First-principles data

Q: What does optB88-vdW give for PbSnTe2 (Pmma) (-1% biaxial strain in the (001) plane) (remark: doubtful)?
A: The DOS near EF (about ±0.2 eV) is 0.066 states/eV per atom.

Task: estimate the PBE+D3(BJ) result for monoclinic ordered InSe0.5S0.5 (Pm, monoclinic) (-1% uniaxial strain along [100]).
Answer: cell parameter a 6.778 Å, unit-cell parameter b 3.973 Å, lattice constant c 8.549 Å, volumetric mass density 5.115 g/cm^3, ⟨dNN⟩ 2.565 Å and smallest first-neighbour distance of selenium 2.647 Å